DFT results

FeSbTe in P21/c, +2.25% uniaxial strain along [100], other dimensions held by DFT (PBEsol) → hole mass (harmonic mean over directions) 0.635 m_e, energy relative to the unstrained cell 6.742 meV/atom, uniaxial stress, positive in tension 4.817 GPa
ZnTe in P6₄22, (101̄0) in-plane biaxial strain of -1% by DFT (PBEsol) → hole mass (harmonic mean over directions) 0.104 m_e, energy relative to the unstrained cell 2.122 meV/atom, mean in-plane stress, positive in tension -1.075 GPa [lab value: unstrained ZnTe (zinc blende, F-43m): hole mass = 0.6 m_e (single value)]
MgIn₂HfN₄ in P2/m by DFT-LDA → hole mass (harmonic mean over directions) 0.462 m_e
InGaTeS in Cm, Cm order with 50% unlike pairs by rev-vdW-DF2 (remark: doubtful: the gap is so narrow that the bands may be inverted) → hole mass (harmonic mean over directions) 0.298 m_e
Cd₂SnSe₃S in Cm by r2SCAN meta-GGA → hole mass (harmonic mean over directions) 0.455 m_e
Zr₂Pd₂InP in I4̄2d by mBEEF → hole mass (harmonic mean over directions) 0.660 m_e
C₉H₉NO₂ in P1̄, (001) in-plane biaxial strain of -2.4% by rVV10 (remark: doubtful) → hole mass (harmonic mean over directions) 6.852 m_e
PbCaZnS3 in Cmcm by DFT (PBEsol) → hole mass (harmonic mean over directions) 0.602 m_e